{"formula": "BeCaMnP2", "sg": "P2_1/c", "xc": "r2SCAN meta-GGA", "net magnetic moment [μB/atom]": 0.00}